DFT results

When an O atom (neighbours Ga at 1.88 Å (which has 5 O), Zn at 1.90 Å (4 O), In at 2.27 Å (5 O), Zn at 2.28 Å (5 O)) in In-Ga-Zn oxide (amorphous, 2:3:1 metal atomic ratio) (defect-free, quenched sample 1, 1 eV broadening, energy scale calibrated to ZnO's measured peak) is calculated with r2SCAN with a full core hole (remark: not checked against measurements; a learned potential made the glass), the peak cross-section of the O K-edge absorption (1st of 3 peaks) is 0.99 Mb, the peak cross-section of the O K-edge absorption (2nd of 3 peaks) is 0.63 Mb and the peak cross-section of the O K-edge absorption (3rd of 3 peaks) is 0.59 Mb.
We ran RPBE//rev-vdW-DF2 on CH3OH(ads) → CH3O(ads) + H(ads) on Ru(0001) at an O precoverage of 5.9 nm⁻² (1.02 nm² cell) and found that its activation barrier from the adsorbed reactant is 1.14 eV, its reverse activation barrier from the separately adsorbed products is 0.76 eV and its energy of the transition state less that on the clean surface, both relative to the gas is 0.11 eV.
When the reaction Zn-O + H2 → Zn-H + H-O of one molecule with one Zn-O bond in amorphous Zn2SiO4 (mean over 3 typical bonds) is calculated with PBE0-D3(BJ) on r2SCAN+rVV10 geometries (remark: barely checked against measurements; a learned potential made the glass; probably about 0.2 eV too low, to judge by coupled cluster on molecules; the search is unsure in glasses with a metal; reducing the cations instead may be far more favourable; at some sites a higher saddle may lie on the way), the transition-state energy (relative to the free gas and the empty glass) is 1.66 eV.
When the band of the symmetric Si-O stretch of OH bonded to Si (one mode per cell) at the reacting site before the step O-H* + (O)2Hf(NEtMe)2* → (O)3Hf(NEtMe)* + HNEtMe (earlier: Hf(NEtMe)4 binds at O-H and loses NEtMe as HNEtMe, then the grafted group loses NEtMe as HNEtMe to another O-H) on amorphous SiO2 surface with 4.1 OH groups per nm² (1.5 nm² cell) is calculated with r2SCAN+rVV10 (remark: such values missed their lab check in r2SCAN+rVV10; one small patch, and a learned potential made the glass), the harmonic wavenumber is 907 cm-1.
When a surface Al atom (bonded to 3 O, and to Cl of the adsorbate; 0.4 Å above the adsorbate-free surface's top heavy atom; Al-O 1.69 to 1.84 Å, Al-adsorbate Cl 2.28 Å; one of 2 alike) beside the adsorbed product of the step SiCl3* → SiCl2* + Cl* (earlier: Si2Cl6 dissociates at its bond to SiCl3; SiCl3 = trichlorosilyl) on pristine (0001) facet of α-phase Al2O3 (coverage 0.73 per nm²) is calculated with r2SCAN ΔSCF on r2SCAN+rVV10 geometries (remark: its lab check passed, but had no case like this; the product may have lower forms), the core-level Al 2p3/2 binding-energy shift (relative to the substrate's own line) is 0.86 eV, the initial-state part of the Al 2p3/2 shift (relative to the substrate's own line) is 0.61 eV and the final-state (screening) part of the Al 2p3/2 shift (relative to the substrate's own line) is 0.25 eV.
We ran HSE on B on Si's site next to O on N's site in Si2N2O in Cmc21 (charge -1, spin 1/2, about C1 symmetry, nucleus: B with 1 O at 1.44 Å, 2 N at 1.54 Å and 1 Si at 2.27 Å, part of the defect and with the most spin) (remark: this charge is never the stable one; in a test radical the isotropic part was over 25% off the all-electron value) and found that its isotropic ¹¹B hyperfine coupling a is 127 MHz and its axial ¹¹B hyperfine coupling b (A∥ = a + 2b) is 33.5 MHz.
We ran LDA on layered hexagonal ZnO alloyed with Be (25% of the cation sublattice), flat layers imposed (clamped to the wurtzite phase's (0001) plane at -3% biaxial strain, one quasi-random Zn36Be12O48 cell) (remark: not checked against measurements) and found that its lattice constant a is 2.963 Å and its lattice constant c is 5.634 Å.
We ran rev-vdW-DF2 on the band of the Ge-B stretch of BH2 bonded to two Ge (the lower in wavenumber of 2 such; one mode per cell) at the reacting site after the step BH3(g) → BH2* + H* (at the two atoms of one dimer (bare Ge and bare Ge)) on clean Ge(001)-2×1 (2.6 nm² cell) (remark: other bonds also changed, which the equation doesn't show; the product may have lower forms) and found that its harmonic wavenumber is 381 cm-1.
We ran PBEsol on HSE06 geometries on the vacancy–Sb complex (V_Ge–Sb_Ge) in rutile germanium(IV) oxide (charge -2, spin 1/2, about C1 symmetry, nucleus: Sb with 6 O at 1.86 to 2.04 Å, part of the defect, 4.44 Å from the atom with the most spin) and found that its net spin on the atom (in its Voronoi cell) is 0.000 electrons.
We ran ωB97M-V//ωB97X-D3(BJ) on the gas-phase protolysis Pt(CH3)3Cp + HI → Pt(CH3)3I + CpH (remark: this method missed its lab check on activation energies) and found that its activation enthalpy at 298 K (from separated reactants, singlet path) is 79.3 kJ/mol.
We ran GGA-PBEsol on the vacancy–F complex (V_N–F_N) in c-boron nitride (in the lowest form on its migration path) (remark: the pair may not be bound; a rival form or path lies close; not checked against measurements) and found that its relaxation volume (charge +3, Fermi level at the valence band top) is 3.9 Å³ and its relaxation volume (charge +3, Fermi level at the conduction band bottom) is 5.2 Å³.
We ran transition-state theory on HSE06-D3(BJ)//r2SCAN+rVV10 on the etch step CCl4(g) → CCl3 (on 1 Si) + Cl (on 1 Si), where the CCl3 is held only through its Cl, with no bond from its C to the surface (CCl4 breaking its C-Cl bond) on bare 4H-SiC(11-20) surface (1.07 nm² cell) (remark: not checked against measurements) and found that its log10 of the rate constant of crossing the barrier in s⁻¹ (from the adsorbed state, 25 °C) is 8.9, its log10 of the rate constant of crossing the barrier in s⁻¹ (from the adsorbed state, 250 °C) is 10.6 and its log10 of the rate constant of crossing the barrier in s⁻¹ (from the adsorbed state, 600 °C) is 11.5.
We ran r²SCAN on interstitial hydrogen near the interface between Si2N2O and Si(001) (5.6 Å into the Si from interface 1, bonded to 2 Si at charge +1, bonded to 1 Si at charge -1) (remark: one site in one model; its depth differs with its charge; the same calculation in HSE06 missed its lab check) and found that its effective correlation energy U (charge 0) is -0.12 eV.
When an ordered monolayer of the phosphonic acid C10H6F17O3P (R-PO(OH)2 → RPO3H* + H*, R = 1H,1H,2H,2H-perfluorodecyl, H* on a surface anion) on bare GaN(10-10) surface (2.43 molecules per nm², 2 per cell) is calculated with BEEF-vdW on rev-vdW-DF2 geometries (remark: not checked against measurements; protons moved, so the layer isn't quite the equation's product), the reaction energy per molecule (from the uncoated surface and the gas, negative if favourable) is -5.53 eV.
We ran r2SCAN-D4/SMD//B3LYP-D4 on the aqueous cleavage of the Si-H bond of Si(SiH3)3-H (a cluster model of silicon) by F⁻ (4 further explicit waters, etchant at 1 mol/L, associative path) (remark: this method missed its lab check) and found that its Gibbs energy barrier at 25 °C (largest rise from the reactants or any minimum reached first) is 114.0 kJ/mol and its log10 of the Eyring rate per bond in s⁻¹ (25 °C, 1 mol/L of etchant) is -7.2.
When orthorhombic antipolar ZrO2 (space group No. 61, Pbca) containing gallium on 6.25% of its cation sites and charge-balancing oxygen vacancies on 1.56% of its O sites (clamped to the polar phase's (001) plane at +1% biaxial strain, in its own lowest orientation, one quasi-random Zr30Ga2O63 cell) is calculated with r2SCAN+rVV10 (remark: not checked against measurements), the shortest edge of the pseudocubic cell is 4.984 Å, the middle edge of the pseudocubic cell is 5.101 Å and the longest edge of the pseudocubic cell is 5.314 Å.